DFT results

r2SCAN+rVV10 on rescaled r2SCAN geometries predicts that the bound Cl–vacancy pair, with the vacancy on the Ti site, in Ti2AlC in P63/mmc (remark: not checked against measurements; the lone vacancy reconstructs, with one Al atom moved from its own site to a site of Ti) has a log10 of the vacancies per host atom needed to trap half of the Cl (100 °C) of -51.3, a log10 of the vacancies per host atom needed to trap half of the Cl (400 °C) of -28.9 and a log10 of the vacancies per host atom needed to trap half of the Cl (800 °C) of -18.5.